Simulation summary

[GGA-PBEsol] hexagonal CuNa2S4Ti [P-6m2, No. 187], Cl atom occupying a S lattice site (next to 3 Ti), x_Cl = 25%: density of states within about 0.4 eV of the Fermi level = 0.371 states/eV per atom
[GGA-PBEsol] orthorhombic titanium(III) phosphate [Cmcm, No. 63], Ge atom occupying a P lattice site, x_Ge = 25%: density of states within about 0.4 eV of the Fermi level = 0.208 states/eV per atom
[r²SCAN] orthorhombic CGe3Si4 [Amm2, No. 38], neutral Si vacancy (next to 1 C), periodic cell with 32 atoms: density of states within about 0.4 eV of the Fermi level = 0.173 states/eV per atom
[GGA-PBE] hexagonal HfN2Nb [P-6m2, No. 187], O atom occupying a N lattice site, 1 out of 18: density of states within about 0.4 eV of the Fermi level = 0.342 states/eV per atom